Computed values

gas-phase dissociative electron attachment e⁻ + SiHEt3 → SiEt3⁻ + H by ωB97M-V//ωB97X-D3(BJ) (remark: not checked against measurements) -> thermodynamic energy threshold E$_{thr}$ at 0 K 2.99 eV
electron-impact ion-pair formation from gas-phase AsHF$_{2}$ giving AsHF⁺ and F⁻ by ωB97M-V//ωB97X-D3(BJ) (remark: not checked against measurements) -> thermodynamic energy threshold E$_{thr}$ at 0 K 10.45 eV